DFT results

Formula; Space group; Functional; Formation energy [eV/atom]
cubic gadolinium gallium arsenide (GdGa₁₅As₁₆); I4̄3m; HSEsol; -0.45